Computed values

## Na2SiO3 (Cmc2_1, No. 36), ion: Na, by: vacancy, directions: 1
r²SCAN (on a learned potential's structures, which DFT didn't relax again where its forces were small, with any size correction from that potential's own relaxations) results
diffusion barrier of sodium vacancies along the easiest route: 0.27 eV